Calculated properties

DFT-r2SCAN predicts that V_O near the a-HfO2/a-SiO2 interface, model 2 (0.6 Å into the amorphous SiO2 from interface 1, total charge 0, reaction: the O vacancy + H2 → 2 H on its cations) (remark: one path at one site in one model; the bonds that change differ from those named; not checked against measurements) has an energy change from the isolated neutral site and gaseous H2 to the initial state of 0.33 eV, an energy of the transition state with respect to the neutral site plus free H2 of 2.53 eV and an energy change from the isolated neutral site and gaseous H2 to the final state of -0.06 eV.